First-principles data

According to HSE06, Y at the Zr position in HfZrO4 (hafnium zirconate) (Pc) (total magnetic moment 1 μB for q = 0 and 0 μB for q = -1) (remark: the same atoms are lower as another defect; the host also self-traps holes; from an extrapolated curve; such barriers missed their lab check, and real ones can be far lower) has an E_b,p (classical, CC diagram, q = -1 before capture) of 0.04 eV and a Marcus barrier height for hole trapping at the defect with charge -1 of 0.06 eV. According to HSE06, a pair made of Al at the Hf position and Al at the Hf position in baddeleyite-type hafnium(IV) oxide (total magnetic moment 2 μB for q = +2 and 1 μB for q = +1) (remark: the same atoms are lower as another defect; the host also self-traps holes; from an extrapolated curve; such barriers missed their lab check, and real ones can be far lower) has an E_b,p (classical, CC diagram, q = +1 before capture) of 0.18 eV and a Marcus barrier height for hole trapping at the defect with charge +1 of 0.18 eV. According to r2SCAN, a pair made of a C interstitial and O at an interstitial site in 4H-carborundum (total magnetic moment 1 μB for q = +1 and 0 μB for q = 0) (remark: from an extrapolated curve; such barriers missed their lab check, and real ones can be far lower) has an E_b,p (classical, CC diagram, q = 0 before capture) of 0.32 eV. According to HISS, a pair made of C at the Si position and Ge at the Si position in beta-trisilicon tetranitride (spin magnetic moments of 0 and 1 μB in charge states 0 and -1, respectively, metastable in charge state 0) (remark: from an extrapolated curve; such barriers missed their lab check, and real ones can be far lower) has a classical electron capture barrier at charge 0 from the configuration coordinate diagram of 0.06 eV, a Marcus activation energy for electron capture by the defect in charge state 0 of 0.00 eV and a Marcus barrier height for hole trapping at the defect with charge -1 of 0.67 eV. At the r2SCAN level, a pair made of Zn at the In position and H at an interstitial site in bixbyite diindium trioxide (Ia-3) (6-fold O-coordinated In site, mean distance 2.19 Å, total magnetic moment 1 μB for q = +1 and 0 μB for q = 0, metastable configuration for q = +1) (remark: the host also self-traps holes; from an extrapolated curve; such barriers missed their lab check, and real ones can be far lower) shows an E_b,p (classical, CC diagram, q = 0 before capture) of 0.07 eV and a Marcus barrier height for hole trapping at the defect with charge 0 of 0.07 eV. At the HSE06 level, a vacancy of Ti in anatase TiO2 (I41/amd) (net spin 1 μB at charge -1 and 0 μB at charge -2, in a metastable form at charge -1) (remark: one charge is never the lowest (negative U); the carrier changes its orbital on the way; such barriers missed their lab check, and real ones can be far lower) shows a classical electron capture barrier at charge -1 from the configuration coordinate diagram of 0.00 eV and a Marcus activation energy for electron capture by the defect in charge state -1 of 0.00 eV. At the HSE06 level, Ir at the Si position in zinc-blende SiGe (F-43m) (chemically ordered alloy, total spin moment of 0 μ_B in the +1 charge state and 1 μ_B in the 0 charge state) (remark: from an extrapolated curve; such barriers missed their lab check, and real ones can be far lower) shows a classical electron capture barrier at charge +1 from the configuration coordinate diagram of 0.45 eV. According to r2SCAN, vanadium (V, which isn't a vacancy) on Zn's site in wurtzite ZnO (P63mc) (net spin 0 μB at charge +3 and 1 μB at charge +2) (remark: from an extrapolated curve; such barriers missed their lab check, and real ones can be far lower) has a classical electron capture barrier at charge +3 from the configuration coordinate diagram of 0.00 eV, a Marcus activation energy for electron capture by the defect in charge state +3 of 0.01 eV and a Marcus barrier height for hole trapping at the defect with charge +2 of 0.13 eV. According to HSE06, an O vacancy in theta-aluminum(III) oxide (3-fold Al-coordinated O site, mean distance 1.79 Å, total magnetic moment 1 μB for q = +1 and 0 μB for q = 0, metastable configuration for q = +1) (remark: one charge is never the lowest (negative U); such barriers missed their lab check, and real ones can be far lower) has a classical electron capture barrier at charge +1 from the configuration coordinate diagram of 0.87 eV, a Marcus activation energy for electron capture by the defect in charge state +1 of 0.87 eV, an E_b,p (classical, CC diagram, q = 0 before capture) of 0.27 eV and a Marcus barrier height for hole trapping at the defect with charge 0 of 0.21 eV. At the HSE06 level, Tc on Si's site in diamond cubic Si (Fd-3m) (net spin 1 μB at charge 0 and 0 μB at charge -1) (remark: such barriers missed their lab check, and real ones can be far lower) shows a classical electron capture barrier at charge 0 from the configuration coordinate diagram of 1.28 eV, a Marcus activation energy for electron capture by the defect in charge state 0 of 1.34 eV and a Marcus barrier height for hole trapping at the defect with charge -1 of 0.61 eV. At the HSE06 level, Na at the Ga position in beta-gallium sesquioxide (C2/m) (at the Ga site with 6 O neighbors (average distance 2.00 Å), spin moment 1 μB in the +1 charge state and 0 μB in the 0 charge state) (remark: the carrier changes its orbital on the way; such barriers missed their lab check, and real ones can be far lower) shows a classical electron capture barrier at charge +1 from the configuration coordinate diagram of 0.72 eV and a Marcus activation energy for electron capture by the defect in charge state +1 of 0.98 eV.